DFT results

| formula | space group | system | theory | result |
|---|---|---|---|---|
| AlBSb2 | R3m | Zn substituting for B, 1 in 7 | LDA | substitution energy E$_{sub}$ -1.76 eV |
| CaF2-type NiSi$_{2}$ (111) | - | 6.2 Å thick film | PBEsol | density of states within about 0.2 eV of the Fermi energy 0.431 states/eV per atom |